{"compound": "C on O's site with added H near the interface of amorphous Al2O3 on bixbyite In2O3(001)", "system": "6.2 Å into the bixbyite In2O3 from interface 1", "method": "HSE06", "remark": "one site in one model", "net spin moment (charge state +1) [μB]": 0.00}
{"compound": "interstitial Si near the interface of SiO2 on Si(001) (model 3)", "system": "4.2 Å past interface 1 into the amorphous SiO2, for q = +2 bound to 4 O, for q = 0 bound to 3 O + 1 Si", "method": "HSE06", "remark": "one site in one model; the defect moves or rebonds away from this site", "net spin moment (charge state +2) [μB]": 0.00, "length of the Si atom's shortest bond, to O (charge state +2) [Å]": 1.577, "intrinsic atomic orbital (IAO) charge of the Si atom (charge state +2) [e]": 1.83}
{"compound": "O vacancy near the a-Al2O3/monolayer-MoS2 interface", "system": "2.8 Å from interface 2 in a-Al2O3, coordinated by 3 Al", "method": "HSE06+D3(BJ)", "remark": "one site in one model", "net spin moment (charge state +2) [μB]": 0.00, "shortest distance across the vacancy, Al-Al (charge state +2) [Å]": 3.20}
{"compound": "O vacancy near the polar 4H-SiC/SiO2 interfaces (model 3)", "system": "4.4 Å into amorphous SiO2 from interface 2 (C face, (000-1), of 4H-SiC), site bonded to 2 Si", "method": "HSE06", "remark": "one site in one model", "net spin moment (charge state +1) [μB]": 1, "shortest distance across the vacancy, Si-Si (charge state +1) [Å]": 3.62, "largest Hirshfeld spin of one atom, on Si (charge state +1) [μB]": 0.68}
{"compound": "Al vacancy near the interface of pseudomorphic Al0.5Ga0.5N on GaN(0001)", "system": "d = 4.1 Å from interface 1 into Al0.5Ga0.5N, the Ga face (0001) of GaN against Al0.5Ga0.5N, 4-fold N coordination", "method": "HSE06", "remark": "one site in one model; a broken-symmetry spin state", "net spin moment (charge state +1) [μB]": 0.00, "shortest distance across the vacancy, N-N (charge state +1) [Å]": 3.54, "largest Hirshfeld spin of one atom, on N (charge state +1) [μB]": 0.76}
{"compound": "Ga vacancy with added H near the interface of amorphous SiO2 on β-Ga2O3(-201)", "system": "2.5 Å deep, β-Ga2O3 side of interface 1", "method": "HSE06", "remark": "one site in one model", "net spin moment (charge state -2) [μB]": 0.00, "length of the H atom's shortest bond, to O (charge state -2) [Å]": 0.984, "intrinsic atomic orbital (IAO) charge of the H atom (charge state -2) [e]": 0.40}
{"compound": "a Ga vacancy near the interface of SiO2 on GaN(1-100)", "system": "3.4 Å into the GaN from interface 2, at a site bonded to 4 N", "method": "HSE06", "remark": "one site in one model", "net spin moment (charge state -2) [μB]": 1, "shortest distance across the vacancy, N-N (charge state -2) [Å]": 3.40, "largest Hirshfeld spin of one atom, on N (charge state -2) [μB]": 0.78}
{"compound": "interstitial O near the a-SiO2/a-InGaZnO4 interface (model 2)", "system": "host: amorphous InGaZnO4, depth from interface 2: 4.0 Å, coordination at charge +1: 2 In + 1 Zn, at charge -2: 2 In + 1 Zn", "method": "HSE06", "remark": "one site in one model; the defect moves or rebonds away from this site", "net spin moment (charge state +1) [μB]": 1, "length of the O atom's shortest bond, to Zn (charge state +1) [Å]": 1.955, "intrinsic atomic orbital (IAO) charge of the O atom (charge state +1) [e]": -0.99, "largest Hirshfeld spin of one atom, on O (charge state +1) [μB]": 0.58}
{"compound": "V_O + NH complex near the a-HfO2/a-In2O3 interface", "system": "5.4 Å deep in a-HfO2, measured from interface 1", "method": "HSE06", "remark": "one site in one model; the passivant doesn't stay bonded at the defect; its depth differs with its charge", "net spin moment (charge state +5) [μB]": 1, "largest Hirshfeld spin of one atom, on N (charge state +5) [μB]": 0.46}
{"compound": "O_i near the a-HfO2/a-InGaZn4O7 interface", "system": "d = 0.1 Å from interface 2 into a-HfO2, bonding: 1 O (q = +2), 2 Hf + 1 In (q = -2)", "method": "HSE06", "remark": "one site in one model", "net spin moment (charge state +2) [μB]": 2, "length of the O atom's shortest bond, to O (charge state +2) [Å]": 1.195, "intrinsic atomic orbital (IAO) charge of the O atom (charge state +2) [e]": 0.11, "largest Hirshfeld spin of one atom, on O (charge state +2) [μB]": 0.99}
{"compound": "near-interface V_Si at SiO2/relaxed Si0.5Ge0.5(001)", "system": "3.3 Å from interface 2 on the Si0.5Ge0.5 side, at a site with 2 Ge and 2 Si nearest neighbours", "method": "HSE06", "remark": "one site in one model", "net spin moment (charge state -1) [μB]": 1, "shortest distance across the vacancy, Ge-Ge (charge state -1) [Å]": 2.72, "largest Hirshfeld spin of one atom, on Si (charge state -1) [μB]": 0.45}
{"compound": "interstitial Si near the interface of HfO2/SiO2 on Si(001)", "system": "1.7 Å into the amorphous SiO2 from interface 2, the first interface of SiO2 with HfO2, bonded to 2 O at charge +2, bonded to 3 O + 1 Si at charge 0", "method": "HSE06", "remark": "one site in one model", "net spin moment (charge state +1) [μB]": 1, "length of the Si atom's shortest bond, to O (charge state +1) [Å]": 1.760, "intrinsic atomic orbital (IAO) charge of the Si atom (charge state +1) [e]": 0.55, "largest Hirshfeld spin of one atom, on Si (charge state +1) [μB]": 0.54}
{"compound": "Si vacancy with added 3 H near the interface of Si2N2O on Si(001)", "system": "in the silicon, 3.5 Å away from interface 1", "method": "HSE06", "remark": "one site in one model; a broken-symmetry spin state", "net spin moment (charge state +1) [μB]": 0.00, "largest Hirshfeld spin of one atom, on Si (charge state +1) [μB]": -0.52}
{"compound": "one O atom on an unsupported h-BN monolayer with a 21.8° misorientation tilt boundary of five- and seven-membered rings bearing B–B bonds", "system": "at the permeation transition state, relaxed defect with two inequivalent sides, one labeled upper", "method": "r2SCAN+rVV10", "remark": "bonds of the sheet break open", "net spin moment [μB]": 0.00}
{"compound": "one excess Sn atom in hydrogenated a-Si with 10% H", "system": "charge state 0, averaged over cells", "method": "r2SCAN", "remark": "a learned potential made the glass", "net spin moment (at the start of migration) [μB]": 0.0, "distance from Sn to its nearest atom (at the start of migration) [Å]": 2.61, "strain energy of the glass (at the start of migration) [eV]": 1.63}
{"compound": "a Ga vacancy near the interface of Al2SiO5 on GaN(0001)", "system": "4.1 Å into the GaN from interface 2, the N face, (000-1), of GaN against Al2SiO5, at a site bonded to 4 N", "method": "HSE06", "remark": "one site in one model", "net spin moment (charge state +4) [μB]": 1, "shortest distance across the vacancy, N-N (charge state +4) [Å]": 1.26, "largest Hirshfeld spin of one atom, on N (charge state +4) [μB]": 0.75}
{"compound": "missing O atom with F added near the Al2O3/4H-SiC(0001) interface", "system": "in a-Al2O3 0.8 Å from interface 1, the Si-face 4H-SiC(0001)/a-Al2O3 interface", "method": "HSE06", "remark": "one site in one model", "net spin moment (charge state +1) [μB]": 0.00, "length of the F atom's shortest bond, to Si (charge state +1) [Å]": 1.716, "intrinsic atomic orbital (IAO) charge of the F atom (charge state +1) [e]": -0.46}
{"compound": "O interstitial in the interfacial region of Al2O3 on Ga-terminated (001) GaAs", "system": "1.4 Å into the amorphous Al2O3 from interface 2, the lower cation-terminated (001) face of GaAs against Al2O3, bonded to 1 Al + 1 O at charge 0, bonded to 1 Al + 1 Ga at charge -2", "method": "HSE06", "remark": "one site in one model", "net spin moment (charge state -2) [μB]": 0.00, "length of the O atom's shortest bond, to Al (charge state -2) [Å]": 1.744, "intrinsic atomic orbital (IAO) charge of the O atom (charge state -2) [e]": -0.88}
{"compound": "one N atom on free-standing monolayer h-BN with a single B vacancy whose 3 rim atoms are replaced by O", "system": "translocation transition state", "method": "rev-vdW-DF2 on r2SCAN+rVV10 geometries", "remark": "the highest hop lies on one face, not in the crossing; the top is a crossing of two spin states, not a saddle; changing places with one of the sheet's atoms may be far easier", "net spin moment [μB]": 1, "size of the largest atomic moment that opposes the main one (in its PAW sphere) [μB]": 0.14, "size of the largest atomic moment (in its PAW sphere) [μB]": 0.85}
{"compound": "one excess Ir atom in hydrogenated a-Si with 10% H", "system": "charge state +1, averaged over the lowest-energy site in each cell", "method": "r2SCAN", "remark": "a learned potential made the glass", "net spin moment [μB]": 0.0}
{"compound": "an O vacancy near the interface of Al2O3 on In0.5Ga0.5As(110)", "system": "1.8 Å into the amorphous Al2O3 from interface 2, the lower (110) face of In0.5Ga0.5As against Al2O3, at a site bonded to 3 Al", "method": "HSE06", "remark": "one site in one model", "net spin moment (charge state 0) [μB]": 0.00, "shortest distance across the vacancy, Al-Al (charge state 0) [Å]": 2.85}
{"compound": "In on Hf's site near the interface of amorphous HfO2 on amorphous InGa3Zn2O8", "system": "5.7 Å into the amorphous HfO2 from interface 2, at a site bonded to 7 O", "method": "HSE06", "remark": "one site in one model", "net spin moment (charge state +1) [μB]": 0.00, "length of the In atom's shortest bond, to O (charge state +1) [Å]": 2.045, "intrinsic atomic orbital (IAO) charge of the In atom (charge state +1) [e]": 1.18}
{"compound": "one B atom on suspended single-layer hexagonal BN containing a one-ring (six-atom) vacancy with 6 edge atoms each passivated by a single H", "system": "atom at the site where it lands", "method": "r2SCAN+rVV10", "net spin moment [μB]": 1}
{"compound": "Si_2Ge≡Ge• dangling bond with added Cl, near the SiO2/relaxed Si0.75Ge0.25(001) interface", "system": "at a depth of 0.9 Å in the Si0.75Ge0.25 from interface 1", "method": "HSE06", "remark": "one site in one model", "net spin moment (charge state 0) [μB]": 0.00, "length of the Cl atom's shortest bond, to Ge (charge state 0) [Å]": 2.176, "intrinsic atomic orbital (IAO) charge of the Cl atom (charge state 0) [e]": -0.27}
{"compound": "interstitial O near the interface of amorphous HfO2 on amorphous InGaZnO4", "system": "5.9 Å into the amorphous InGaZnO4 from interface 2, bonded to 1 In + 1 O + 1 Zn at charge 0, bonded to 1 Ga + 1 In + 1 Zn at charge -2", "method": "HSE06", "remark": "one site in one model; its depth differs with its charge", "net spin moment (charge state -1) [μB]": 1, "length of the O atom's shortest bond, to Ga (charge state -1) [Å]": 1.994, "intrinsic atomic orbital (IAO) charge of the O atom (charge state -1) [e]": -0.68, "largest Hirshfeld spin of one atom, on O (charge state -1) [μB]": 0.53}
{"compound": "W vacancy near the amorphous HfO2/monolayer WSe2 interface", "system": "3.2 Å from interface 2 on the monolayer WSe2 side, 6-fold Se-coordinated site", "method": "HSE06+D3(BJ)", "remark": "one site in one model; the carrier is trapped on other atoms nearby", "net spin moment (charge state -4) [μB]": 2, "shortest distance across the vacancy, Se-Se (charge state -4) [Å]": 3.16, "largest Hirshfeld spin of one atom, on W (charge state -4) [μB]": 0.42}
{"compound": "near-interfacial V_Si center in a Si3N4-on-Si(001) stack", "system": "site with 4 bonded Si neighbours, 2.5 Å into Si from interface 1", "method": "HSE06", "remark": "one site in one model; the carrier is trapped on other atoms nearby; its rebonding leaves an atom further out short of a bond", "net spin moment (charge state -1) [μB]": 1, "shortest distance across the vacancy, Si-Si (charge state -1) [Å]": 2.45, "largest Hirshfeld spin of one atom, on Si (charge state -1) [μB]": 0.40}
{"compound": "near-interface V_Si in the ZrO2/SiO2/Si(001) gate stack", "system": "7.2 Å inside the Si from Si/SiO2 interface 1 (top (001) face of Si), site with 4 bonds to Si", "method": "HSE06", "remark": "one site in one model", "net spin moment (charge state -2) [μB]": 0.00, "shortest distance across the vacancy, Si-Si (charge state -2) [Å]": 2.62}
{"compound": "vacant Ga site near the interface of pseudomorphic Al0.25Ga0.75N on GaN(0001)", "system": "d = 4.2 Å from interface 1 into Al0.25Ga0.75N, the Ga face (0001) of GaN against Al0.25Ga0.75N, 4-fold N coordination", "method": "HSE06", "remark": "one site in one model", "net spin moment (charge state -1) [μB]": 2, "shortest distance across the vacancy, N-N (charge state -1) [Å]": 3.47, "largest Hirshfeld spin of one atom, on N (charge state -1) [μB]": 0.73}
{"compound": "near-interface V_Si at SiO2/relaxed Si0.25Ge0.75(001)", "system": "1.0 Å into the Si0.25Ge0.75 from interface 1, at a site bonded to 1 Ge + 1 O + 2 Si", "method": "HSE06", "remark": "one site in one model", "net spin moment (charge state +2) [μB]": 0.00, "shortest distance across the vacancy, O-Si (charge state +2) [Å]": 1.67}
{"compound": "V_O + 2 F near the m-HfO2(001)/a-SiO2 interface", "system": "0.8 Å from interface 2, on the monoclinic HfO2 side", "method": "HSE06", "remark": "one site in one model", "net spin moment (charge state 0) [μB]": 0.00}
{"compound": "H interstitial close to the Ge(001)/HfO2 interface", "system": "0.4 Å into the Ge from interface 2, the lower (001) face of Ge against HfO2, bonded to 1 O at charge +1, bonded to 1 O at charge -1", "method": "HSE06", "remark": "one site in one model; its depth differs with its charge", "net spin moment (charge state +1) [μB]": 0.00, "length of the H atom's shortest bond, to O (charge state +1) [Å]": 0.987, "intrinsic atomic orbital (IAO) charge of the H atom (charge state +1) [e]": 0.39}